- short-circuited Pt(111)/wurtzite Al$_{0.67}$Sc$_{0.33}$N(0001)/Pt(111) capacitor, 8 cation planes thick, ordered alloy with zigzag chains of the rarer cation, fcc Pt strained to fit the film, single domain, with 1/3 F added for each outermost cation at its top interface, polarized away from the top interface, at the interface that the polarization points away from: r2SCAN+rVV10 (remark: not checked against measurements; an interface reacted) distance between the film's outermost cation plane and the first electrode plane 3.04 Å, Δz$_{buckling}$ (first electrode layer) 0.30 Å, Q$_{Bader}$/A of the electrode's nearer half 1.77 e/nm², mean QTAIM charge of the outermost F atoms in the film -0.94 e, mean QTAIM charge of the outermost N atoms in the film -1.63 e, maximum vertical offset Δz of the film's F from its outermost cations (positive toward the electrode) 0.11 Å
- wurtzite-phase Zn$_{0.67}$Mg$_{0.33}$O (0001) layer between two grounded B-terminated TiB$_{2}$ (0001) contacts, 8 cation planes thick, ordered alloy with zigzag chains of the rarer cation, AlB2-type TiB2 strained to fit the film, abrupt single-domain model, at the interface that the polarization points toward: r2SCAN+rVV10 (remark: not checked against measurements; the electrode is strained by up to 7.3%; an electrode reconstructed) distance between the film's outermost cation plane and the first electrode plane 2.20 Å, Δz$_{buckling}$ (first electrode layer) 0.02 Å, Q$_{Bader}$/A of the electrode's nearer half -3.69 e/nm², mean QTAIM charge of the outermost O atoms in the film -1.39 e, maximum vertical offset Δz of the film's O from its outermost cations (positive toward the electrode) -0.71 Å
- short-circuited Cu(001)/PbZr$_{0.5}$Ti$_{0.5}$O$_{3}$(001)/Cu(001) capacitor with a tetragonal P4mm film, 16 cation planes thick, ending in (Zr,Ti)O2 below and PbO above, ordered alloy, fcc Cu strained to fit the film, single domain, polarized toward the top interface, at the interface that the polarization points away from: r2SCAN+rVV10 (remark: not checked against measurements) distance between the film's outermost cation plane and the first electrode plane 2.37 Å, Δz$_{buckling}$ (first electrode layer) 0.53 Å, Q$_{Bader}$/A of the electrode's nearer half 2.74 e/nm², mean QTAIM charge of the outermost O atoms in the film -1.24 e, maximum vertical offset Δz of the film's O from its outermost cations (positive toward the electrode) 0.37 Å
- short-circuited Ni(111)/wurtzite ZnO(0001)/Ni(111) capacitor, 8 cation planes thick, fcc Ni strained to fit the film, abrupt single-domain model, at the interface that the polarization points away from: r2SCAN+rVV10 (remark: not checked against measurements) distance between the film's outermost cation plane and the first electrode plane 2.59 Å, Δz$_{buckling}$ (first electrode layer) 0.19 Å, Q$_{Bader}$/A of the electrode's nearer half 3.22 e/nm², mean magnetic moment in the electrode's first plane 0.83 μB, mean QTAIM charge of the outermost O atoms in the film -1.22 e, maximum vertical offset Δz of the film's O from its outermost cations (positive toward the electrode) 0.71 Å
- short-circuited Ru(0001)/wurtzite Al$_{0.67}$Sc$_{0.33}$N(0001)/Ru(0001) capacitor, 10 cation planes thick, ordered alloy with zigzag chains of the rarer cation, hcp Ru strained to fit the film, abrupt single-domain model, at the interface that the polarization points toward: r2SCAN+rVV10 (remark: not checked against measurements) distance between the film's outermost cation plane and the first electrode plane 2.54 Å, Δz$_{buckling}$ (first electrode layer) 0.19 Å, Q$_{Bader}$/A of the electrode's nearer half -4.23 e/nm², mean QTAIM charge of the outermost N atoms in the film -2.20 e, maximum vertical offset Δz of the film's N from its outermost cations (positive toward the electrode) -0.43 Å
- shorted FeCAP made of (001)-oriented Pca21 HfO$_{2}$ and Mo(110) electrodes, 8 cation planes thick, bcc Mo strained to fit the film, abrupt single-domain model, polarization counted from cubic fluorite, with 1 O added for each outermost cation at its top interface, polarized toward the top interface, at the interface that the polarization points toward: r2SCAN+rVV10 (remark: not checked against measurements) distance between the film's outermost cation plane and the first electrode plane 2.73 Å, Δz$_{buckling}$ (first electrode layer) 0.54 Å, Q$_{Bader}$/A of the electrode's nearer half 6.98 e/nm², mean QTAIM charge of the outermost O atoms in the film -1.23 e, maximum vertical offset Δz of the film's O from its outermost cations (positive toward the electrode) 1.30 Å
- shorted FeCAP made of (111)-oriented Pca21 HfO$_{2}$ and Ru(0001) electrodes, 6 cation planes thick, hcp Ru strained to fit the film, abrupt single-domain model, polarization counted from cubic fluorite, with 1/2 O added for each outermost cation at its top interface, polarized toward the top interface, at the interface that the polarization points away from: r2SCAN+rVV10 (remark: not checked against measurements) distance between the film's outermost cation plane and the first electrode plane 2.91 Å, Δz$_{buckling}$ (first electrode layer) 0.15 Å, Q$_{Bader}$/A of the electrode's nearer half 1.42 e/nm², mean QTAIM charge of the outermost O atoms in the film -1.24 e, maximum vertical offset Δz of the film's O from its outermost cations (positive toward the electrode) 1.00 Å
- shorted capacitor of wurtzite Al0.67Sc0.33N (0001) on Mo(110) and under Ti-ended TiN(111), 8 cation planes thick, ordered alloy with zigzag chains of the rarer cation, bcc Mo and rock-salt TiN strained to fit the film, abrupt single-domain model, polarized away from the top interface, at the interface that the polarization points toward: r2SCAN+rVV10 (remark: not checked against measurements; the top electrode is strained by up to 5.6%) distance between the film's outermost cation plane and the first electrode plane 2.59 Å, Δz$_{buckling}$ (first electrode layer) 0.44 Å, Q$_{Bader}$/A of the electrode's nearer half -3.27 e/nm², mean QTAIM charge of the outermost N atoms in the film -2.21 e, maximum vertical offset Δz of the film's N from its outermost cations (positive toward the electrode) -0.32 Å
- shorted FeCAP made of (111)-oriented Pca21 Hf$_{0.5}$Zr$_{0.5}$O$_{2}$ and Ru(0001) electrodes, 6 cation planes thick, ordered alloy, hcp Ru strained to fit the film, abrupt single-domain model, polarization counted from cubic fluorite, with Sr in place of all the outermost cations and 1 O removed for each outermost cation at its top interface, polarized toward the top interface, at the interface that the polarization points toward: r2SCAN+rVV10 (remark: not checked against measurements; the film reconstructed here) distance between the film's outermost cation plane and the first electrode plane 3.13 Å, Δz$_{buckling}$ (first electrode layer) 0.14 Å, Q$_{Bader}$/A of the electrode's nearer half -1.90 e/nm²
- a shorted capacitor of wurtzite Al0.86B0.14N (0001) between N-ended WN(0001) electrodes, 8 cation planes thick, ordered alloy with zigzag chains of the rarer cation, NiAs-type WN strained to fit the film, abrupt single-domain model, at the interface that the polarization points away from: r2SCAN+rVV10 (remark: not checked against measurements; the electrode is strained by up to 5.5%; an electrode reconstructed) distance between the film's outermost cation plane and the first electrode plane 2.04 Å, Δz$_{buckling}$ (first electrode layer) 0.19 Å, Q$_{Bader}$/A of the electrode's nearer half -2.85 e/nm², mean QTAIM charge of the outermost N atoms in the film -1.64 e, maximum vertical offset Δz of the film's N from its outermost cations (positive toward the electrode) 0.63 Å
- short-circuited Rh(001)/PbZr$_{0.5}$Ti$_{0.5}$O$_{3}$(001)/Rh(001) capacitor with a tetragonal P4mm film, 17 cation planes thick, ending in (Zr,Ti)O2, ordered alloy, fcc Rh strained to fit the film, abrupt single-domain model, at the interface that the polarization points away from: r2SCAN+rVV10 (remark: not checked against measurements; the electrode is strained by up to 6.0%) distance between the film's outermost cation plane and the first electrode plane 2.41 Å, Δz$_{buckling}$ (first electrode layer) 0.43 Å, Q$_{Bader}$/A of the electrode's nearer half 1.74 e/nm², mean QTAIM charge of the outermost O atoms in the film -1.16 e, maximum vertical offset Δz of the film's O from its outermost cations (positive toward the electrode) 0.31 Å
- shorted thin-film capacitor of wurtzite-structured Al$_{0.67}$Sc$_{0.33}$N(0001) with Ti-terminated TiN(111) as top and bottom electrodes, 8 cation planes thick, ordered alloy with zigzag chains of the rarer cation, rock-salt TiN strained to fit the film, abrupt single-domain model, with 1/3 N removed and 1/3 O added for each outermost cation at its top interface, polarized away from the top interface, at the interface that the polarization points away from: r2SCAN+rVV10 (remark: not checked against measurements; the electrode is strained by up to 5.6%) distance between the film's outermost cation plane and the first electrode plane 2.46 Å, Δz$_{buckling}$ (first electrode layer) 0.03 Å, Q$_{Bader}$/A of the electrode's nearer half 4.40 e/nm², mean QTAIM charge of the outermost N atoms in the film -2.21 e, mean QTAIM charge of the outermost O atoms in the film -1.66 e, maximum vertical offset Δz of the film's N from its outermost cations (positive toward the electrode) 0.77 Å
- bottom W(110) / wurtzite Al$_{0.67}$Sc$_{0.33}$N (0001) / top Al(111) capacitor at short circuit, 8 cation planes thick, ordered alloy with zigzag chains of the rarer cation, bcc W and fcc Al strained to fit the film, abrupt single-domain model, polarized toward the top interface, at the interface that the polarization points toward: r2SCAN+rVV10 (remark: not checked against measurements) distance between the film's outermost cation plane and the first electrode plane 2.69 Å, Δz$_{buckling}$ (first electrode layer) 0.06 Å, Q$_{Bader}$/A of the electrode's nearer half -2.97 e/nm², mean QTAIM charge of the outermost N atoms in the film -2.24 e, maximum vertical offset Δz of the film's N from its outermost cations (positive toward the electrode) -0.51 Å
- a shorted capacitor of polar (Pca21) ZrO2 (111) between Ru(0001) electrodes, 6 cation planes thick, hcp Ru strained to fit the film, abrupt single-domain model, polarization counted from cubic fluorite, with 1 O added for each outermost cation at its top interface, polarized away from the top interface, at the interface that the polarization points away from: r2SCAN+rVV10 (remark: not checked against measurements; the film reconstructed here) distance between the film's outermost cation plane and the first electrode plane 3.58 Å, Δz$_{buckling}$ (first electrode layer) 0.15 Å, Q$_{Bader}$/A of the electrode's nearer half 7.77 e/nm², mean QTAIM charge of the outermost O atoms in the film -1.06 e, maximum vertical offset Δz of the film's O from its outermost cations (positive toward the electrode) 2.39 Å
- shorted metal-insulator-metal capacitor with CoAl(110) electrodes and a wurtzite Ga$_{0.67}$Sc$_{0.33}$N(0001) dielectric, 8 cation planes thick, ordered alloy with zigzag chains of the rarer cation, CsCl-type CoAl strained to fit the film, abrupt single-domain model, at the interface that the polarization points toward: r2SCAN+rVV10 (remark: not checked against measurements; the electrode is strained by up to 6.6%) distance between the film's outermost cation plane and the first electrode plane 2.48 Å, Δz$_{buckling}$ (first electrode layer) 0.22 Å, Q$_{Bader}$/A of the electrode's nearer half -1.75 e/nm², mean QTAIM charge of the outermost N atoms in the film -1.65 e, maximum vertical offset Δz of the film's N from its outermost cations (positive toward the electrode) -0.62 Å
- a shorted capacitor of wurtzite Al0.67Sc0.33N (0001) on Pt(111) and under Zr-ended ZrN(111), 8 cation planes thick, ordered alloy with zigzag chains of the rarer cation, fcc Pt and rock-salt ZrN strained to fit the film, abrupt single-domain model, polarized away from the top interface, at the interface that the polarization points toward: r2SCAN+rVV10 (remark: not checked against measurements) distance between the film's outermost cation plane and the first electrode plane 2.41 Å, Δz$_{buckling}$ (first electrode layer) 0.09 Å, Q$_{Bader}$/A of the electrode's nearer half -5.39 e/nm², mean QTAIM charge of the outermost N atoms in the film -2.19 e, maximum vertical offset Δz of the film's N from its outermost cations (positive toward the electrode) -0.49 Å